Simulation summary

* Li5Mg (P-62m): DFT (r2SCAN) density of electronic states g(E) within roughly 0.2 eV on either side of the Fermi level 0.415 states/eV per atom
* Al3Pd2RhY2La (Amm2): DFT (r2SCAN) density of electronic states g(E) within roughly 0.2 eV on either side of the Fermi level 0.661 states/eV per atom
* PbInSb (P6_3mc), biaxially strained by -1.5% in the (0001) plane: TM density of electronic states g(E) within roughly 0.2 eV on either side of the Fermi level 0.403 states/eV per atom, E_strain 2.644 meV atom⁻¹, average in-plane normal stress (+ tensile, − compressive) -0.883 GPa
* Al3Y2Si2 (C2/m), -3.6% biaxial strain parallel to (100), zero out-of-plane strain: DFT (LDA) density of electronic states g(E) within roughly 0.2 eV on either side of the Fermi level 0.294 states/eV per atom